Calculated properties

Measurements on Al2O3 (phase not stated) find a mean surface energy of 0.905 J/m² (face). A (010)-oriented surface of Al₂O₃ [Pna2₁] was studied in r²SCAN, where its surface energy equals 1.9 J/m². Within r2SCAN+rVV10, the (21-31) surface of ScHfMnCo3 [R3m] is found to have a surface energy of 2.5 J/m². A (310)-oriented surface of barium monoferrite (BaFe₂S₄) was studied in r²SCAN (remark: may be polar), where its surface energy equals 0.4 J/m². Within r²SCAN, the (10-10) surface of TcOsB4 [P-6m2] is found to have a surface energy of 2.9 J/m². The (110) surface of Sr4Ca4Ti3Ge5O24 [I41/a] was studied in r²SCAN, where its surface energy equals 1.4 J/m². Within r2SCAN+rVV10, a (100)-oriented surface of LiTlBr₄ [P2₁/c] is found to have a surface energy of 0.2 J/m². Within r2SCAN+rVV10, a (110)-oriented surface of YPtAuCd [F4̄3m] is found to have a surface energy of 1.2 J/m². A (101̄4)-oriented surface of Ni₈Ga₇Ge [R3] (spin-unpolarized) was studied in r²SCAN, where its surface energy equals 1.7 J/m². Within PBEsol, a (102)-oriented surface of CoPd₅Si₃ [Amm2] (spin-unpolarized) is found to have a surface energy of 1.6 J/m². Within r2SCAN+rVV10, a (001)-oriented surface of CdTe [Pbca] is found to have a surface energy of 0.3 J/m². A (101̄0)-oriented surface of BeWN₂ [P6₃mc] was studied in r²SCAN, where its surface energy equals 2.5 J/m². The (01-13) surface of ZrTi3Mn8 [P3m1] (no spin) was studied in PBEsol, where its surface energy equals 3.1 J/m².